DFT results

Q: What does r2SCAN give for the (010) facet of PtSeTe [P2_1/m] (3.9 Å thin film)?
A: The work function is 4.32 eV.

Q: What does PBEsol give for the (101) facet of TaIr2 [I4_1/amd] (7.7 Å thin film)?
A: The surface energy is 3.51 J/m2.

Q: What does PBEsol+DMFT give for Pd replacing Al (Pd_Al) in beta-aluminum titanate (25% Pd substitution)?
A: The largest lasting moment of a d shell in the paramagnet is 0.745 μB and the largest instantaneous moment of a d shell is 1.204 μB.

Task: estimate the r2SCAN+SOC result for Au substituting for Ag (next to 7 Ag and 6 Cu) in Ag5Cu3 [Pmm2] (1 in 20) (remark: doubtful: it includes the strain energy of another functional's geometry).
Answer: substitution energy -0.40 eV

Task: estimate the r2SCAN+rVV10 result for a neutral Mo-on-vanadium antisite defect (Mo_V) (next to 6 S) in Mo2V2S7Se [P3m1] (36 atoms per supercell, pure elements as reference) (remark: doubtful: it includes the strain energy of another functional's geometry).
Answer: formation energy 0.53 eV

Q: What does PET-OMAD-S (machine-learned potential) give for the (110) facet of TiRuRhAl [F-43m] (8.5 Å thin film)?
A: The surface energy is 2.47 J/m2.

Q: What does r2SCAN give for the neutral Y vacancy (V_Y) (20-fold site) in YAgAl2 [C2/m] (36-atom simulation cell)?
A: The mean outward shift of the defect site's first shell of neighbours is -0.030 Å and the largest shift of a host atom is 0.186 Å.

Task: estimate the r2SCAN result for the neutral O vacancy (V_O) (site 1 of 2) in K4RhO5 [I4] (30-atom simulation cell).
Answer: mean outward shift of the defect site's first shell of neighbours 0.189 Å and largest shift of a host atom 0.189 Å

Task: estimate the HSE06 result for the (100) facet of Fr2Na3Br5 [C2/m] (13.2 Å thin film).
Answer: calculated smallest direct gap 4.672 eV

Task: estimate the HSE06 result for the (010) facet of Bi3AsSe3 [P2_1/m] (4.2 Å thin film).
Answer: calculated smallest direct gap 1.330 eV

Q: What does mBEEF give for the (110) facet of Mg4ZrAg5 [P4/mmm] (6.8 Å thin film) (remark: doubtful)?
A: The density of states within about 0.2 eV of the Fermi level is 0.480 states/eV per atom.

Q: What does r2SCAN give for the (11-20) facet of Ta2MoCrN4 [P-6m2] (5.7 Å thin film) (remark: doubtful: the result may have an error that comes from the set-up or the analysis)?
A: The largest spin moment on one atom is 2.459 μB.

Q: What does AM05 give for Ge2Si7C [Imm2]?
A: The formation energy is 0.22 eV/atom.

Task: estimate the HSE06 result for the (101) facet of Mn2GeSe4 [I-42m] (15.2 Å thin film) (remark: not the ground state; doubtful: this k-mesh is coarse for a metal).
Answer: ionization energy 6.28 eV

Q: What does SevenNet-l3i5 (machine-learned potential) give for Pt8Sn [I4/mmm]?
A: The shear modulus (Hill average) is 43.63 GPa, the Young's modulus (Hill average) is 122.8 GPa, the elastic constant C11 is 298.3 GPa, the elastic constant C12 is 165.6 GPa, the elastic constant C13 is 201.1 GPa and the elastic constant C33 is 256.2 GPa.

Task: estimate the HSE06 result for the (001) surface of YGe [I41/amd] (5.3 Å film) (remark: doubtful).
Answer: density of states within about 0.2 eV of the Fermi level 0.540 states/eV per atom

Q: What does PBEsol give for Ag8In2Sn [C2/m]?
A: The density of states within about 0.4 eV of the Fermi level is 0.275 states/eV per atom, the shear modulus (Hill average) is 25.53 GPa, the Young's modulus (Hill average) is 70.54 GPa, the Poisson's ratio (Hill average) is 0.382, the longitudinal speed of sound in a polycrystal is 3.632 km/s and the transverse speed of sound in a polycrystal is 1.588 km/s.

Task: estimate the PBEsol result for N replacing P (N_P) in NiAs-type aluminum phosphide [P6_3/mmc] (1 in every 24 substituted) (remark: doubtful: two programs disagree under PBEsol).
Answer: substitution energy -0.06 eV

Q: What does WC give for the (11-20) facet of Co4PdNi [P-6m2] (3.8 Å thin film)?
A: The net magnetic moment is 1.43 μB/atom.

Q: What does HISS give for V substituting for Cr in CrHfCN [Cm] (1 in 8)?
A: The calculated widest gap near the Fermi level is 0.467 eV, the calculated gap between filled and empty levels is 0.467 eV, the net spin moment of the cell is 1 μB and the largest spin moment on one atom is 2.630 μB.

Task: estimate the PBEsol result for Cl substituting for N (4-fold site) in SrHf2N3 [C2/m] (1 in 15).
Answer: substitution energy 2.93 eV

Task: estimate the MACE-MPA-0 (machine-learned potential) result for the neutral Sc vacancy (V_Sc) (8-fold site) in Sc4AgZnGa2 [R-3m] (32 atoms per supercell, pure elements as reference).
Answer: formation energy 1.87 eV

Task: estimate the LDA result for MoWPd2Pt2 [Pmm2].
Answer: density of states within about 0.4 eV of the Fermi level 0.594 states/eV per atom

Q: What does HSE06 give for the (001) surface of FeZn2 [I41/amd] (16.3 Å film) (remark: doubtful)?
A: The work function is 4.26 eV.

Q: What does HSE06 give for S replacing O (S_O) in Ba2LaTaO6 [R-3] (1 in every 18 substituted)?
A: The calculated widest gap near the Fermi level is 3.996 eV and the calculated gap between filled and empty levels is 3.996 eV.

Q: What does PBEsol give for the (010) facet of Ca2CrNbO6 [P2_1/c] (11.0 Å thin film) (remark: not the ground state)?
A: The largest spin moment on one atom is 2.362 μB.

Q: What does EV93 give for the (010) facet of In2B2As3Sb [Cm] (7.4 Å thin film)?
A: The electron affinity is 3.84 eV.

Task: estimate the HSE06 result for BaNiRuGe2 [I-4m2].
Answer: density of states within about 0.4 eV of the Fermi level 0.247 states/eV per atom

Q: What does HSE06 give for the neutral C vacancy (Vac_C) (site 1 of 2) in V8GaC4 [P-1] (26 atoms per supercell, pure elements as reference) (remark: doubtful: it includes the strain energy of another functional's geometry)?
A: The formation energy is 2.67 eV.

Task: estimate the r2SCAN+SOC result for the (11-20) facet of Hf2Te3 [R-3] (10.3 Å thin film).
Answer: density of states within about 0.2 eV of the Fermi level 0.423 states/eV per atom

Task: estimate the r2SCAN result for the (11-20) facet of LiCaSn [P-6m2] (9.7 Å thin film).
Answer: mean distance to the nearest neighbour 2.910 Å, distance between the film's outermost nuclei 8.004 Å and shortest distance between two atoms 2.731 Å

Task: estimate the HSE06 result for wurtz-stannite Cu2HgSiS4.
Answer: calculated widest gap near the Fermi level 1.690 eV and calculated gap between filled and empty levels 1.690 eV